First-principles data

trigonal TlFeMo2O8 (0001) surface (P-3m1)
functional: r2SCAN
VBM depth below vacuum: 6.99 eV